First-principles data

Compound, Symmetry, System, Method, Result
Ca₅Ir₃O₁₂, "P6̄2m, #189", "Pb at the Ca position (6-fold site), 1 out of 10", r2SCAN+rVV10, density of states within about 0.4 eV of the Fermi level 0.469 states/eV per atom
Ti₃RhPt₂, -, "film with its surfaces parallel to the (110) planes, ~8 Å slab cut parallel to {110} of the tetragonal parent structure, with Ni occupying the outermost Pt sites", PBEsol, density of states within about 0.2 eV of the Fermi level 1.393 states/eV per atom